DFT results

compound; space group; case; method; result
Pt8Ir; I4/mmm; (001) surface, 5.8 Å thick; r²SCAN+SOC; work function 5.6 eV
Na3Ba3SbBi2; P31m; rubidium atom occupying a barium lattice site (RbBa), sublattice concentration 1/9; PBEsol; substitution energy E_sub 1.7 eV
ZrHfCGe; P-6m2; neutral missing hafnium atom (VHf), 32-atom supercell; r2SCAN; "mean outward relaxation of the nearest neighbours around the defect 0.137 angstrom; maximum host-atom displacement Δr_max 0.138 angstrom"
Sc2C; P-3m1; Ta substituting for Sc, 1 in 18; r2SCAN; substitution energy E_sub 0.3 eV